First-principles data

r2SCAN+U predicts that Ni5Na2O10 (P-1, no. 2) has an average Bader charge of Na of 0.90 e, an average Bader charge of Ni of 1.49 e and an average Bader charge of O of -0.93 e. r2SCAN predicts that CaSr6H12 (R-3, no. 148) has a minimum calcium–hydrogen bond distance d_min of 2.33 Å and a minimum strontium–hydrogen bond distance d_min of 2.46 Å. r2SCAN predicts that SnAgPr (P63mc, no. 186) has a worst-axis resistivity scaling figure of merit ρ0 × λ of 168 ×10⁻¹⁶ Ω m². r2SCAN shifted to the HSE06 gap predicts that Be2CdSe3 (Fdd2, no. 43) has a long-wavelength limit of the optical refractive index n∞ of 2.42, an electronic dielectric constant of 5.85, a n at 589 nm of 2.54, a long-wavelength Δn of 0.045, an optical birefringence at 589 nm of 0.056 and an Abbe number of 17. r2SCAN gives LiLa4Cd3 (I4/mmm) a magnetic moment on the lanthanum atom of 0.17 Bohr magnetons. r2SCAN+rVV10 predicts that Sb2SeS2 (C2/m, no. 12) has a Pugh ratio (K/G) of 1.91, a speed of longitudinal sound waves of 2.69 km/s, a transverse sound velocity of 1.49 km/s, a mean sound velocity vm of 1.66 km/s, a characteristic Debye temperature Θ of 166 K and a κL,min of 0.35 W/(m K). r2SCAN predicts that Cr5B2As (I4/mcm, no. 140) has a largest sphere-integrated spin magnetic moment of 1.83 Bohr magnetons and an energy of the most stable non-altermagnetic spin configuration with respect to the most stable altermagnetic one of -61 meV per magnetic atom. r2SCAN+U+rVV10 gives VTl2HCl6 (P21/c, no. 14) a formation energy per atom of -1.18 eV per atom. r2SCAN predicts that GaZn2Au4Ca (R-3m, no. 166) has a real permittivity ε′ at 633 nm of -12 and an imaginary dielectric function ε2(633 nm) of 18. r2SCAN predicts that Nb2Ti2LaNa3O12 (C2, no. 5) has an average Bader charge of Na of 0.90 e, an average Bader charge of La of 2.17 e, an average Bader charge of Ti of 2.35 e, an average Bader charge of Nb of 2.85 e and an average Bader charge of O of -1.27 e. r2SCAN predicts that La4Ge3S12 (R3c, no. 161) has a Pugh ratio (K/G) of 2.55, a speed of longitudinal sound waves of 4.33 km/s, a transverse sound velocity of 2.20 km/s, a mean sound velocity vm of 2.46 km/s, a characteristic Debye temperature Θ of 255 K and a κL,min of 0.59 W/(m K). r2SCAN predicts that Zn2Ni15Y2 (R-3m, no. 166) has a second-order elastic constant C11 of 273 GPa, a second-order elastic constant C12 of 123 GPa, a second-order elastic constant C13 of 102 GPa, a second-order elastic constant C33 of 315 GPa, a second-order elastic constant C44 of 67.2 GPa and a second-order elastic constant C14 of -3.5 GPa. r2SCAN+rVV10 gives C10H16MnO9S (P21, no. 4) a distance to the convex hull of 142 meV/atom, a cohesive energy (E_coh) of 4.64 eV per atom and a mass per unit volume of 1.83 g/cm³. r2SCAN+rVV10 gives La2MgCBi (P4/mmm) an imaginary part of the dielectric constant due to interband transitions at 0.5 eV of 8.2, an imaginary part of the dielectric constant due to interband transitions at 0.75 eV of 8.5, an imaginary part of the dielectric constant due to interband transitions at 1 eV of 11, an imaginary part of the dielectric constant due to interband transitions at 1.25 eV of 15, an imaginary part of the dielectric constant due to interband transitions at 1.5 eV of 11 and an imaginary part of the dielectric constant due to interband transitions at 2 eV of 11. r2SCAN predicts that Ga6PtHf (R-3m, no. 166) has a minimum platinum–gallium bond distance d_min of 2.45 Å and a minimum hafnium–gallium bond distance d_min of 2.77 Å. r2SCAN shifted to the HSE06 gap gives UCm2N4 (Pbam, no. 55) a long-wavelength limit of the optical refractive index n∞ of 2.90, an electronic dielectric constant of 8.39, a n at 589 nm of 3.14, a long-wavelength Δn of 0.064, an optical birefringence at 589 nm of 0.071 and an optical absorption edge at 1 μm⁻¹ (direct transitions only) of 2.77 eV.